* KRhSe₂ (P3̄m1, No. 164): EV93 orientationally averaged effective hole mass (harmonic average) 1.436 m_0
* Ba₂ScAgO₄ (P4/mmm, No. 123): r²SCAN orientationally averaged effective hole mass (harmonic average) 0.915 m_0